First-principles data

With PET-OMat-S (machine-learned potential), we obtain for TaCo2B4 (space group Immm) a lowest zone-center optical phonon frequency (negative if imaginary) of 159.9 cm^-1.